amorphous InGaZnO4, O atom (neighbours Ga at 2.03 Å (which has 4 O), Zn at 2.04 Å (4 O), In at 2.09 Å (6 O), Zn at 2.11 Å (4 O); 3.61 Å from the defect) at interstitial H (charge -1; as H on metal; nearest metals Zn at 1.7 Å, In at 2.1 Å, Zn at 2.9 Å, Ga at 3.0 Å and In at 3.2 Å) / r²SCAN (remark: such values missed their lab check; a learned potential made the glass; usually not the lowest form at this charge; includes a lasting rearrangement of the glass) / nuclear quadrupole coupling constant C_Q of ¹⁷O: -2.38 MHz / EFG tensor asymmetry: 0.54